DFT results

According to HSE06 on r2SCAN geometries, an O atom (bonded to 2 In and 1 Zn at 1.90 to 2.08 Å) in amorphous In-Ga-Zn oxide (In:Ga:Zn = 2:1:2) (defect-free, quenched sample 1) (remark: such values missed their lab check; a learned potential made the glass) has a quadrupole coupling C_Q of ¹⁷O of 5.96 MHz.
At the r2SCAN meta-GGA level, an O atom (bonded to 1 In and 3 Zn; 2.31 Å from the defect) at interstitial H (charge +1; as a hydroxyl; nearest metals Zn at 2.4 Å, Zn at 2.4 Å, Zn at 2.5 Å, Zn at 2.9 Å and Zn at 2.9 Å) in amorphous indium-zinc oxide (1:3 In:Zn) (remark: not checked against measurements; a learned potential made the glass; without the cell's charged background, about 0.2 eV higher per unit of positive charge; with the core hole its sign may differ) shows an initial-state O 1s binding-energy shift (relative to its element's mean in the defect-free film) of 0.40 eV and an initial-state O 1s binding-energy shift (relative to the same atom without the defect) of 0.21 eV.
At the DFT-LDA level, polar orthorhombic ZrO2 (space group 29) with cation-site Ca at 3.12% and compensating O vacancies on 1.56% of the O sublattice (polar-phase (111) in-plane lattice, ε∥ = +2%, this phase in its lowest-energy epitaxial orientation, single quasirandom Zr31CaO63 supercell) (remark: not checked against measurements) shows a shortest edge of the pseudocubic cell of 5.063 Å, a middle edge of the pseudocubic cell of 5.079 Å and a longest edge of the pseudocubic cell of 5.251 Å.
At the r2SCAN meta-GGA level, the Ga-C pair (Ga_{Si}–C_{i}) in Si (net magnetization 1 μB (q = 0), 0 μB (q = -1), metastable geometry for q = 0) (remark: from an extrapolated curve; such barriers missed their lab check, and real ones can be far lower) shows a classical capture barrier from the configuration-coordinate curves (hole capture at charge -1) of 0.55 eV.
According to HSE06 on r2SCAN geometries, a Zn atom (neighbours O at 1.92, 2.13 and 2.14 Å; H at 1.64 Å; nearest metal In at 2.95 Å; 1.64 Å from the defect) at an O vacancy holding one H (charge +1; as H on metal; the missing O was bonded to 1 In, 1 Ga and 2 Zn; nearest metals Zn at 1.8 Å, In at 2.2 Å, Zn at 2.3 Å, Zn at 3.0 Å and Ga at 3.1 Å) in non-crystalline InGaZnO4 formed by cooling at 3 kelvin per picosecond (remark: such values missed their lab check; a learned potential made the glass) has a quadrupole coupling C_Q of ⁶⁷Zn of -31.1 MHz and a field-gradient asymmetry η of 0.18.
According to r2SCAN meta-GGA, a Ga atom (bonded to 4 O; 2.85 Å from the defect) at interstitial H (charge -1; as a hydroxyl; nearest metals In at 2.6 Å, In at 2.7 Å, In at 2.7 Å, Zn at 2.8 Å and Ga at 2.9 Å) in amorphous phase of In-Ga-Zn-O with 5:1:6 cation stoichiometry (remark: not checked against measurements; a learned potential made the glass; metals trap two of the electrons, and in HSE06 such forms are almost never as stable as charge +1; includes a lasting rearrangement of the glass; without the cell's charged background, about 0.2 eV higher per unit of positive charge; with the core hole its sign may differ) has an initial-state Ga 1s binding-energy shift (relative to its element's mean in the defect-free film) of 0.15 eV and an initial-state Ga 1s binding-energy shift (relative to the same atom without the defect) of 0.11 eV.
At the LAK on r2SCAN geometries level, the 36 In atoms in amorphous In-Ga-Zn oxide (In:Ga:Zn = 2:1:1) (defect-free, quenched sample 6) (remark: such values missed their lab check, which had only other elements; a learned potential made the glass) shows a mean size of the quadrupole coupling C_Q of ¹¹⁵In (over all) of 205 MHz, a mean size of the quadrupole coupling C_Q of ¹¹⁵In (over the 14 bonded to 5 O) of 213 MHz and a mean size of the quadrupole coupling C_Q of ¹¹⁵In (over the 21 bonded to 6 O) of 204 MHz.
According to ωB97X-D3(BJ), gaseous C2HF (name: fluoroacetylene) has a C-H bond length of 1.064 Å, a C-C distance of 1.192 Å and a C-F bond length of 1.279 Å.